Simulation summary

Crystal & Symmetry & Case & Functional & Remark & Dislocation binding energy Eb (Eb > 0 means attraction) [eV] \\
\hline
cubic tungsten & Im-3m, #229 & Cu solute substituting for W at the 71° mixed dislocation with Burgers vector 1/2⟨111⟩, slip vector 1/2⟨111⟩ on (110), line sense along ⟨111⟩, one defect per 8.2 Å of dislocation length & PBEsol & the same calculation in r2SCAN missed its lab check & 1.31 \\